clean W(110), W atom (in ClOW; bonded to O and Cl, and to 3 W of the surface) of reacted WOCl4 (split into ClOW (on W) and 3 × Cl (on W)), adsorbate coverage of 0.88 per nm² | RPBE ΔSCF on r²SCAN+rVV10 geometries (remark: its lab check passed, but had no case like this; other products may be lower; less sure for a transition metal in a compound) | core-level W 4f7/2 binding energy (from the Fermi level, calibrated to one measured line) 31.49 eV | core-level W 4f7/2 binding-energy shift (relative to the substrate's own line) 0.10 eV